Simulation summary

•N≡Ga3 dangling bond with an added F, near the interface of SiO2 on polar-face Al0.25Ga0.75N, d = 1.1 Å into Al0.25Ga0.75N, interface 2: N-polar Al0.25Ga0.75N(000-1)/SiO2 by DFT-r2SCAN (remark: one site in one model; a lower structure may be missing; the passivant doesn't stay bonded at the defect; the defect moves or rebonds away from this site; the same calculation in HSE06 missed its lab check) → trap energy ET − EV for the 0/-1 transition, with respect to the Al0.25Ga0.75N valence band 1.68 eV, trap energy ET − EV for the -1/-2 transition, with respect to the Al0.25Ga0.75N valence band 2.04 eV
N_O near the Al2O3/Al0.25Ga0.75N(0001) interface, a-Al2O3 on Ga-face Al0.25Ga0.75N(0001), interface 1, 1.0 Å into the a-Al2O3, 2 Al + 1 Ga neighbours by HISS (remark: one site in one model; a nearby site is lower; a lower state of another sort isn't counted; includes a wider rearrangement of the stack; not converged with the cell's size; the same calculation in HSE06 missed its lab check) → trap energy ET − EV for the +4/+3 transition, with respect to the Al0.25Ga0.75N valence band 0.80 eV, trap energy ET − EV for the +3/+2 transition, with respect to the Al0.25Ga0.75N valence band 1.04 eV
F-decorated V_N near the interface between Si3N4 and the polar Al0.25Ga0.75N surfaces, depth 1.4 Å in Al0.25Ga0.75N from interface 1 between metal-polar (0001) Al0.25Ga0.75N and Si3N4 by DFT-r2SCAN (remark: one site in one model; a metastable level in HSE06; the same calculation in HSE06 missed its lab check) → trap energy ET − EV for the +2/+1 transition, with respect to the Al0.25Ga0.75N valence band 2.53 eV, trap energy ET − EV for the +1/0 transition, with respect to the Al0.25Ga0.75N valence band 1.90 eV